Crystal, Symmetry, Method, Result
BaCa2MgSi2O8, P-3m1, r2SCAN, computed min. direct gap 5.68 eV
Sr2TiF7, P2_1/c, r²SCAN+U, formation energy from the elements -4.0 eV atom⁻¹
In2SbSe, P4/mmm, r²SCAN+rVV10, rigidity modulus 32.7 GPa; Young's modulus of elasticity 83.5 GPa; Poisson's ratio σ 0.27; theoretical density 6.85 g/cm3; bulk modulus (K) 61.7 GPa; elastic anisotropy (universal index) 0.52
Cs2MoAs2O9, P-1, r2SCAN, average QTAIM charge of Cs 0.92 e; average QTAIM charge of Mo 2.84 e; average QTAIM charge of As 2.80 e; average QTAIM charge of O -1.14 e
LuRh4B4, I41/acd, r2SCAN, lutetium electric field gradient (Vzz) -12.1 ×10²¹ V/m²; ηQ(Lu) 0.28; abs(CQ) for Lu 1018 MHz; position of the highest-frequency peak in the lutetium NQR spectrum 216 MHz; rhodium electric field gradient (Vzz) -1.34 ×10²¹ V/m²; ηQ(Rh) 0.73
Hf4SnC2Sb, P-6m2, r2SCAN, ratio of absorption cross-section to particle volume for a small sphere suspended in water at wavelengths of 400 to 700 nm 16 μm²/μm³; ratio of absorption cross-section to particle volume for a small sphere suspended in water at wavelengths of 700 to 1350 nm 5.8 μm²/μm³
Hf3Ru2, P4/mmm, r2SCAN, average Bader volume per Hf atom 15.6 Å³; average Bader volume per Ru atom 21.3 Å³
CaAl, Cmcm, r2SCAN, average QTAIM charge of Ca 1.31 e; average QTAIM charge of Al -1.31 e
Cs3La2BiTe6, C2/m, r²SCAN+rVV10, lanthanum electric field gradient (Vzz) 2.81 ×10²¹ V/m²; ηQ(La) 0.04; abs(CQ) for La 14.0 MHz; position of the highest-frequency peak in the lanthanum NQR spectrum 2.99 MHz; bismuth electric field gradient (Vzz) -8.08 ×10²¹ V/m²; ηQ(Bi) 0.05
LiNb2OTe4Cl10, P1, r²SCAN+rVV10, mean atomic volume 26 A^3/atom
Ca2Pt2ZnSn3, Cm, r2SCAN, zinc electric field gradient (Vzz) 5.02 ×10²¹ V/m²; ηQ(Zn) 0.06; abs(CQ) for Zn 14.8 MHz; position of the highest-frequency peak in the zinc NQR spectrum 4.44 MHz
Cu3GaSe4, I-42m, r2SCAN, ⟨ε2^inter⟩ (800–2500 nm) 11
Hg4NiF10, C2/m, r²SCAN+U, maximum spin moment within an atomic sphere 1.75 Bohr magnetons
AgMgZnF6, C2/c, HSE06, max abs(m) in Ag atomic spheres 0.66 Bohr magnetons
CsBe2(BO3)F2, R32, r2SCAN, CBM effective mass 0.52 mₑ
CrMnCoSi, F-43m, r2SCAN, B0 164 GPa
SrAg2F4, Cmmm, r²SCAN with spin–orbit coupling, spin-orbit-induced spin splitting in the valence band 0.00 meV; valence-band spin-splitting constant 0.00 eV Å; spin splitting of the conduction band 0.00 meV; spin-splitting coefficient αCB 0.00 eV Å
C14H8I2, C2/c, r²SCAN+rVV10, computed smallest direct gap including spin–orbit coupling (SOC) 2.81 eV
Sc4Mg3Fe, P4/mmm, r2SCAN, formation energy from the elements 0.0 eV atom⁻¹
MgCoZn2, I4/mmm, r2SCAN, ε2^inter(0.5 eV) 7.1; ε2^inter(0.75 eV) 14; ε2^inter(1 eV) 21; ε2^inter(1.25 eV) 32; ε2^inter(1.5 eV) 32; ε2^inter(2 eV) 28
Pd2Pt2Cu3, C2/m, r2SCAN, "optical dielectric constant (real part, 633 nm) -13; imaginary part of the relative permittivity at 633 nm 20"
NaZn2AlTe4, I-42m, r²SCAN+rVV10, shortest Al–Te bond length 2.62 Å; shortest Zn–Te bond length 2.67 Å; shortest Na–Te bond length 2.92 Å
ZrCuAl, Imm2, r2SCAN, formation energy from the elements -0.4 eV atom⁻¹
Sr4LaMn5O13, P2/m, r²SCAN+U, lanthanum electric field gradient (Vzz) 7.46 ×10²¹ V/m²; ηQ(La) 0.70; abs(CQ) for La 37.2 MHz; position of the highest-frequency peak in the lanthanum NQR spectrum 7.55 MHz
BaCu2Te2, Pnma, r²SCAN+rVV10 shifted to the HSE06 gap, RI at 589 nm (along a) 3.62; refractive index nb at 589 nm 3.44; nc(589 nm) 3.91
Na3Eu3GaSb4, P6_3mc, r²SCAN+rVV10, m(Eu) 6.90 Bohr magnetons
Hg2ZrS2, P-3m1, r²SCAN+rVV10, mean atomic volume 25 A^3/atom
NaAs, P2_12_12_1, r²SCAN with spin–orbit coupling, spin-orbit-induced spin splitting in the valence band 8 meV; spin splitting of the conduction band 6 meV; spin-splitting coefficient αCB 0.15 eV Å
La4IrPt3, Pmm2, r2SCAN, formation energy from the elements -1.2 eV atom⁻¹
La2Ni3IrP4, P-4m2, r2SCAN, DOS at EF 0.29 per eV per atom
Cs3Ca2PuO6, C2/m, r2SCAN, electron density-of-states effective mass 6.5 mₑ; conduction band effective density of states Nc at 300 K 4.2e+20 cm⁻³; gap to the next-higher conduction band in the same spin channel 0.53 eV; energy offset to the CBM of the other spin channel 1.01 eV; hole mass 8.3 mₑ; valence band DOS mass 5.7 mₑ
Y2Rh5Zn2In, P4/mbm, r2SCAN, Drude plasma frequency 4.19 eV; Fermi-surface rms average of vF 4.52 ×10⁵ m/s; ρ0 × λ 13.5 ×10⁻¹⁶ Ω m²; lowest plasma frequency ωp 3.14 eV; Drude plasma energy (maximum over directions) 5.75 eV; ρ0λ along the best axis 7.40 ×10⁻¹⁶ Ω m²